Calculated properties

4H-SiC, Sn$_\text{C}$ center, 4H, hex. C lattice site, uncharged, 1E+20 defects/cc by PBEsol (partly with r2SCAN force constants) + T-matrix and Boltzmann transport (remark: the same calculation in r2SCAN missed its lab check; from a small supercell, whose images affect the defect strongly) => mean inverse phonon lifetime at 2 THz from the defect mass difference alone 1.6 ns⁻¹, mean inverse phonon lifetime at 3 THz from the defect mass difference alone 13 ns⁻¹, mean inverse phonon lifetime at 4 THz from the defect mass difference alone 110 ns⁻¹, mean inverse phonon lifetime at 6 THz from the defect mass difference alone 220 ns⁻¹, mean inverse phonon lifetime at 8 THz from the defect mass difference alone 70 ns⁻¹, mean inverse phonon lifetime at 12 THz from the defect mass difference alone 83 ns⁻¹
hydroxylated monoclinic HfO$_{2}$(-111) surface with 2.3 terminal and 2.3 bridging OH groups per nm², reaction O-H* + MoO2Cl2 → O-MoO2Cl* + HCl, cell footprint 1.31 nm², gas pressure set to 10 Pa by transition-state theory on rev-vdW-DF2//r2SCAN+rVV10 (remark: not checked against measurements; with estimated vibrations) => Arrhenius activation energy for desorption of the gaseous product at 250 °C 0.28 eV, log10 of the rate coefficient for desorption of the gaseous product in s⁻¹ at 250 °C 12.3
F on O's site in amorphous Ga-Zn oxide (Ga:Zn = 2:1), at an O site originally bonded to Ga at 1.83 Å, Ga at 1.94 Å, Zn at 2.09 Å by DFT (r2SCAN) (remark: a learned potential made the glass; not checked against measurements; one site in one model) => reaction energy ΔE for V_O (charge 0) + ½F$_{2}$ → filled site (charge +1) with E$_{F}$ at the conduction band minimum (negative if favourable) -4.41 eV, reaction energy ΔE for V_O (charge +2) + ½F$_{2}$ → filled site (charge +1) with E$_{F}$ at the conduction band minimum (negative if favourable) -5.19 eV
gaseous Ru(O2CH)2, name: bis(formato)ruthenium by r2SCAN-D4//ωB97X-D3(BJ) (remark: not checked against measurements) => VIE 8.54 eV, first adiabatic ionization energy 8.39 eV, electron affinity (vertical) 1.25 eV
amorphous Hf$_{2}$Si$_{2}$O$_{5}$N$_{2}$ network, reaction Hf-N + HF → Hf-F + H-N of one molecule with one Hf-N bond, at one 2.09 Å bond picked for a low transition state, with the attacked Hf bonded to 3 O and 3 N, and the leaving N to 1 Si and 2 Hf at angles of 111° and 122° to the bond, in the product by r2SCAN+rVV10 (remark: a learned potential made the glass; other bonds change too; the molecule falls apart with no barrier; the attacked bond doesn't fully break) => d(Hf–N) between the attacked and leaving atoms 2.27 angstrom, separation between the Hf under attack and the incoming molecule's F 2.21 angstrom, separation between the incoming molecule's F and the transferred H 3.56 angstrom, internuclear distance r from the migrating H to the leaving-group N 1.04 angstrom
gaseous NbBr2⁻, quintet, anion of: niobium dibromide by r2SCAN-D4//ωB97X-D3(BJ) (remark: a ground state's spin is unsure) => quintet-to-triplet electronic energy change 0.61 eV
amorphous In-Ga oxide (In:Ga = 3:1), O atom (neighbours In at 2.10 Å (which has 5 O), In at 2.16 Å (5 O), In at 2.22 Å (6 O); 3.62 Å from the defect) at an O vacancy holding one H (charge -1; as H on metal; the missing O was bonded to 3 In and 1 Ga; nearest metals In at 2.0 Å, Ga at 2.1 Å, In at 2.5 Å, In at 3.3 Å and In at 3.6 Å) by LAK on r2SCAN geometries (remark: such values missed their lab check; a learned potential made the glass; it may ionize in a larger cell; metals trap two of the electrons, and in HSE06 such forms are almost never as stable as charge +1; includes a lasting rearrangement of the glass) => ¹⁷O quadrupolar coupling constant C_Q 2.78 MHz, quadrupole asymmetry parameter η 0.71
amorphous In-Ga-Zn-O (In:Ga:Zn = 4:2:3), O atom (bonded to 1 In, 1 Ga and 2 Zn; 2.94 Å from the defect) at an O vacancy holding one H (charge +1; as H on metal; the missing O was bonded to 1 In, 1 Ga and 1 Zn; nearest metals Ga at 1.8 Å, In at 2.1 Å, Zn at 2.4 Å, In at 3.2 Å and Zn at 3.3 Å) by HSE06 on r2SCAN geometries (remark: such values missed their lab check; a learned potential made the glass; the sign means little, as η is near 1) => ¹⁷O quadrupolar coupling constant C_Q 2.70 MHz
cubic Au in Fm-3m, no. 225, antimony replacing gold at the intrinsic stacking fault on the (111) plane by r2SCAN (VASP) => net atomic charge of Sb from Bader analysis, site nearest the fault plane 0.7 e, minimum Sb–Au separation for the site nearest the fault plane 2.959 angstrom, off-center displacement of Sb at the site closest to the fault plane 0.02 angstrom, antimony Bader net charge away from the fault (bulk-like site) 0.7 e, minimum Sb–Au distance far from the fault plane 2.952 angstrom, distance of the Sb atom from its ideal site in the bulk-like region far from the fault 0.00 angstrom
oxygen vacancy with incorporated nitrogen near the interface between amorphous Al$_{2}$O$_{3}$ and the amorphous InGaZnO$_{4}$ beneath it, 1.6 Å deep in a-InGaZnO$_{4}$, measured from interface 2 by HISS (remark: one site in one model; includes a wider rearrangement of the stack; not checked against measurements) => nitrogen binding energy (positive when bound, relative to the free atom) for a charge-conserving reaction at q = +1 2.84 eV
amorphous Al$_{2}$O$_{3}$ with 7.2 OH/nm², reaction O-H* + MoCp2H2 → O-MoH2(C5H5)* + CpH (MoCp2H2 = bis(cyclopentadienyl)dihydridomolybdenum) at a full inhibitor layer of bis(dimethylamino)dimethylsilane (bound by SiMe2(NMe2)2 + H* → SiC4H12N* + C2H7N; 1.8 per nm²), less one molecule per cell,, 1.11 nm² supercell by HSE06-D3(BJ)//r2SCAN+rVV10 (remark: not checked against measurements; one patch of a glass that a learned potential made; the slab has a lower form) => transition-state energy referenced to the reactants at infinite separation 1.03 eV, energy barrier with respect to the adsorbed state 2.28 eV, change in transition-state energy on inhibition, inhibited minus uninhibited, most favourable site on each surface 0.38 eV, reaction energy from the separated reactants to the adsorbed products 0.44 eV, reaction energy from the separated reactants to the separated products 0.78 eV
an isolated pair of neutral Ba and Ta atoms, lowest electronic state found, relative to the separate atoms by scalar-relativistic PBE0 (remark: not checked against measurements; lacks spin-orbit coupling, which matters here) => pair interaction energy at an interatomic distance of 1.2 Å 133.8 eV, pair interaction energy at an interatomic distance of 1.3 Å 89.27 eV, pair interaction energy at an interatomic distance of 1.4 Å 58.98 eV, pair interaction energy at an interatomic distance of 1.5 Å 39.00 eV, pair interaction energy at an interatomic distance of 1.6 Å 25.38 eV, pair interaction energy at an interatomic distance of 1.8 Å 10.17 eV
F/NH-terminated amorphous Si$_{3}$N$_{4}$ (4.3 F nm⁻², 4.3 NH nm⁻²), reaction F* + Hf(NMe2)4 → NMe2* + HfF(NMe2)3 (Hf(NMe2)4 = tetrakis(dimethylamido)hafnium), cell footprint 1.16 nm², gas pressure set to 10 Pa by transition-state theory on HSE06-D3(BJ)//r2SCAN+rVV10 (remark: r2SCAN+rVV10 missed its lab check on sticking probabilities; its edge-sharing tetrahedra may be unusually reactive; one patch of a glass that a learned potential made; the slab has a lower form; with estimated vibrations) => log10 k$_{fwd}$ (k$_{fwd}$ in s⁻¹, adsorbed reactant) at 250 °C 2.7
CH$_{2}$NH$_{2}$_ads on molybdenum (110) by optB88-vdW//rev-vdW-DF2 (remark: the same calculation in rev-vdW-DF2 missed its lab check) => formation energy referenced to gas-phase CH$_{4}$, NH$_{3}$ and H$_{2}$ -0.06 eV
uncharged aqueous species [WO(C$_{2}$H$_{2}$O$_{3}$)(OH)$_{2}$(H$_{2}$O)], distorted octahedral, singlet, ligand bound by 1 alcohol O and 1 carboxyl O; ligand, in any protonation state: glycolate by B3LYP-D4/C-PCM with no outer waters => harmonic frequency of the highest-energy normal mode 3820 cm⁻¹
amorphous indium gallium zinc oxide (In:Ga:Zn = 1:1:2 in atomic ratio) with interstitial oxygen, at a site where it rests at charge 0 as a peroxide ion, with O bonded to Ga at 2.13 Å, Zn at 2.16 Å, In at 2.22 Å, and O bonded to Ga at 1.91 Å, Zn at 2.10 Å, Zn at 2.11 Å, Fermi level at the conduction band minimum, against ½O2 by DD-PBE0 (remark: a learned potential made the glass; not checked against measurements, and a related check on crystals missed; a single hole may be bound too weakly; one site in one model) => defect formation energy, q = -1 0.17 eV
BOCl → BCl + O (gas phase) by B2GP-PLYP-D3(BJ)//ωB97X-D3(BJ) (remark: not checked against measurements) => bond dissociation energy D_0 8.28 eV
orthorhombic LuAu$_{3}$ in Pmmn, no. 59, relaxed using the r2SCAN functional, a the shortest axis and b the longest by DFT (r2SCAN) => ballistic conductance per unit area across the (001) plane 0.415 ×10¹⁵ S/m², ballistic conductance per unit area across the (100) plane 0.543 ×10¹⁵ S/m², ballistic conductance per unit area across the (010) plane 0.571 ×10¹⁵ S/m², ballistic conductance per unit area across the (110) plane 0.543 ×10¹⁵ S/m², ballistic conductance per unit area across the (101) plane 0.506 ×10¹⁵ S/m², ballistic conductance per unit area across the (011) plane 0.519 ×10¹⁵ S/m²
the reaction CoCp2* + H* → Co(Cp)* + CpH* on Co/Si-terminated CoSi(100) by rev-vdW-DF2 (remark: this method puts whole depositions too far uphill) => reaction energy relative to isolated adsorbed species, without coadsorbate interactions -2.03 eV
a-InZnO (In:Zn = 1:2), Zn atom (neighbours O at 1.95, 1.96, 1.98 and 2.04 Å; nearest metal Zn at 2.74 Å; 3.92 Å from the defect) at an O vacancy holding one H (charge 0; as H on metal; the missing O was bonded to 4 Zn; nearest metals Zn at 1.7 Å, Zn at 1.8 Å, Zn at 2.3 Å, Zn at 3.2 Å and Zn at 3.4 Å) by DFT (r2SCAN) (remark: a learned potential made the glass; this form is never the stable one in HSE06) => spin-up minus spin-down s-electron count in the atomic PAW sphere -0.001 electrons, n$_{p}$↑ − n$_{p}$↓ within the atomic PAW sphere 0.002 electrons, atomic d spin population ρ$_{d}$ within the PAW radius 0.012 electrons
interstitial Cl in amorphous InGaZnO4, mean over sites, Fermi level at the conduction band minimum, against ½Cl2 by HSE06 (relaxed in HSE06) (remark: a learned potential made the glass; not checked against measurements) => defect formation energy, q = -1 -0.71 eV
monoclinic ZrO$_{2}$ in P2$_{1}$/c, no. 14, Si$_\text{Zr}$ center, charge +1, spin 1/2, about C1 symmetry, nucleus: O with 1 Si at 1.62 Å and 2 Zr at 2.17 to 2.19 Å, 2.73 Å from the atom with the most spin by PBEsol on HSE06 geometries => ¹⁷O hyperfine coupling (A$_{xx}$ + A$_{yy}$ + A$_{zz}$)/3 -4.73 MHz, ¹⁷O axial hyperfine parameter b with A∥ = a + 2b -3.62 MHz, ¹⁷O NQCC -2.47 MHz, N↑ − N↓ in the atom's Voronoi cell 0.021 electrons
hexagonal ZrB$_{2}$ in P6/mmm, no. 191, copper diffusion via vacancies, occupying the Zr lattice site, associated with a missing Zr atom by DFT (r2SCAN) => Bader atomic charge of copper in the transition-state configuration 0.15 e, magnetic moment of Cu at the transition state 0.0 Bohr magnetons, relaxation volume at the saddle point -0.8 Å3, closest Cu-B contact in the saddle-point configuration 2.17 angstrom, closest Cu-Zr contact in the saddle-point configuration 2.67 angstrom
F-covered Si(100)-p(2×1) with all dimers doubly occupied (one F per dimer Si), O atom (in OH; bonded to H, and to Si of the surface; donating an H bond to O) of reacted H2O2 (split into 2 × OH (on Si)), θ = 0.85 nm⁻² by r2SCAN ΔSCF on r2SCAN+rVV10 geometries (remark: other products may be lower) => O 1s XPS binding energy referred to the vacuum level of the surface before adsorption and calibrated to a single measured peak 537.84 eV
monoclinic ordered In$_{0.125}$Al$_{0.875}$N in Cm, no. 8, W$_\text{In}$ center, alloy with ordered site occupancies by DD-RSH-CAM => d$_{NN}$(W–N) at q = 0 1.98 angstrom, off-center distance of the W dopant, charge state 0 0.22 angstrom, d$_{NN}$(W–N) at q = -1 2.01 angstrom, off-center distance of the W dopant, charge state -1 0.21 angstrom
oxygen vacancy in amorphous In–Ga–O (In:Ga = 1:1), mean over samples, Fermi level at the conduction band minimum, against ½O$_{2}$ by DFT (r2SCAN) (remark: a learned potential made the glass; not checked against measurements) => formation plus migration energy for long-range diffusion, from the lowest-energy site, charge state +2 3.16 eV
gas-phase dissociative ionization e⁻ + ZnEtPh → ZnPh + C2H5⁺ + 2 e⁻ by r2SCAN-D4//ωB97X-D3(BJ) (remark: not checked against measurements) => minimum energy thermochemically required for the reaction at 0 K 10.92 eV
reaction SiFI* → SiI* + F* on Ru/Si-terminated CsCl-type RuSi(110) by RPBE//rev-vdW-DF2 => forward activation barrier from the adsorbed reactant 0.70 eV
w-AlN, Ge$_\text{Al}$-Si$_\text{Al}$ associate, ground-state structure at each charge state q by hybrid DFT (HSE06) (remark: not checked against measurements) => Ω$_{rel}$ for q = -2 with E$_{F}$ at the valence-band maximum 11.6 Å3, charge-state -2 relaxation volume, Fermi level pinned to the conduction band edge -2.4 Å3, change in formation energy per unit tensile biaxial strain in the (001) plane for charge state -2 with the Fermi level at the valence band maximum -279 meV/%, strain derivative of the defect formation energy for uniaxial stress along [100] (tensile strain positive), charge state -2, E$_{F}$ at the VBM, minimum over defect orientations -110 meV/%, max. dE_f/dε over orientations (uniaxial stress ∥ [100], tensile ε > 0, q = -2, E$_{F}$ = E$_{VBM}$) -76 meV/%
electron-induced heterolytic cleavage NiFCl → NiCl⁺ + F⁻ in the gas phase by CCSD(T)//ωB97X-D3(BJ) (remark: not checked against measurements) => minimum energy thermochemically required for the reaction at 0 K 10.71 eV
amorphous In-Ga-Zn-O (In:Ga:Zn = 3:1:1), Ga atom (with a share of the trapped electrons; neighbours O at 1.85, 1.87 and 1.98 Å; nearest metal In at 2.67 Å; 4.91 Å from the defect) at an O vacancy holding one H (charge -1; as H on metal; the missing O was bonded to 3 In and 1 Ga; nearest metals Ga at 1.7 Å, In at 2.4 Å, In at 2.6 Å, In at 2.9 Å and In at 3.4 Å) by LAK ΔSCF on r2SCAN geometries (remark: not checked against measurements; a learned potential made the glass; it may ionize in a larger cell; metals trap two of the electrons, and in HSE06 such forms are almost never as stable as charge +1; includes a lasting rearrangement of the glass; without the cell's charged background, about 0.2 eV higher per unit of positive charge) => Ga 2p core-level binding energy shift relative to the Ga average in the defect-free film -0.92 eV
amorphous Si$_{30}$B$_{8}$O$_{72}$ (borosilicate glass, 4 B : 15 Si), reaction B-O + NH3 → B-NH2 + H-O of one molecule with one B-O bond, one representative 1.36 Å B–O bond in a 125° B–O–Si linkage, with 3 O ligands on the attacked B and 1 B and 1 Si on the leaving O by transition-state theory on r2SCAN+rVV10 (remark: not checked against measurements; the glass is a bond-switching model; may be several orders of magnitude too high; no tunnelling or back reaction) => log10(k/s⁻¹) at 25 °C, with the molecule already next to the bond -13.0, decadic logarithm of the rate in s⁻¹, normalised per bond, with the dissolved molecules in equilibrium with 1 bar of gas at 25 °C -13.0